Calculated properties

The etch step CF4(g) → CF3 (on 1 Si) + F (on 1 Si) (CF4 breaking its C-F bond) on clean silicon (100) surface with buckled Si-Si dimers and p(2×2) periodicity (1.18 nm² cell) was studied in transition-state theory on rev-vdW-DF2//r²SCAN+rVV10 (remark: not checked against measurements; a lower path may exist), where its lg(r/s⁻¹) per free surface site at 25 °C, starting from the gas at a pressure of 1 Torr equals -12.4, its lg(r/s⁻¹) per free surface site at 250 °C, starting from the gas at a pressure of 1 Torr equals -5.8, its lg(r/s⁻¹) per free surface site at 600 °C, starting from the gas at a pressure of 1 Torr equals -2.0, its base-10 logarithm of the forward rate constant in s⁻¹ at 25 °C, with the adsorbed state as the initial state equals -4.8 and its base-10 logarithm of the forward rate constant in s⁻¹ at 250 °C, with the adsorbed state as the initial state equals 2.6.
Within transition-state theory on HSE06-D3(BJ)//r²SCAN+rVV10, the reaction O-SiHCl2* + H2O → O-SiHCl(OH)* + HCl (co-reactant's ligand exchange; following O-H* + SiHCl3 → O-SiHCl2* + HCl; the grafted Si is bonded to one O of the surface) on amorphous SiO2 with 4.1 OH per nm² (1.45 nm² cell) (remark: r2SCAN+rVV10 missed its lab check on barriers; one patch of a glass that a learned potential made) is found to have a log rate (base 10, s⁻¹ per free site) with the gas at 1 Torr as the initial state, at 100 °C of -0.7, a log rate (base 10, s⁻¹ per free site) with the gas at 1 Torr as the initial state, at 200 °C of -0.4, a log rate (base 10, s⁻¹ per free site) with the gas at 1 Torr as the initial state, at 300 °C of -0.1, a log rate (base 10, s⁻¹ per free site) with the gas at 1 Torr as the initial state, at 400 °C of 0.1, a base-10 logarithm of the rate constant (s⁻¹) at 100 °C, with the adsorbed state as the initial state of 3.1 and a base-10 logarithm of the rate constant (s⁻¹) at 200 °C, with the adsorbed state as the initial state of 4.8.
The reaction SnCl4(g) + H* → SnCl3* + HCl(g) (exchange with a surface group; the two bonds swap partners) at a surface Ge atom next to Si on Si(001)-(2×1)-H surface (2.36 nm² cell) was studied in transition-state theory on r²SCAN+rVV10 (remark: not checked against measurements; a lower path may exist), where its log rate (base 10, s⁻¹ per free site) with the gas at 1 Torr as the initial state, at 400 °C equals -4.5, its log rate (base 10, s⁻¹ per free site) with the gas at 1 Torr as the initial state, at 600 °C equals -2.9, its log rate (base 10, s⁻¹ per free site) with the gas at 1 Torr as the initial state, at 800 °C equals -1.9, its log rate (base 10, s⁻¹ per free site) with the gas at 1 Torr as the initial state, at 1000 °C equals -1.1, its base-10 logarithm of the rate constant (s⁻¹) at 400 °C, with the adsorbed state as the initial state equals 4.2 and its base-10 logarithm of the rate constant (s⁻¹) at 600 °C, with the adsorbed state as the initial state equals 6.3.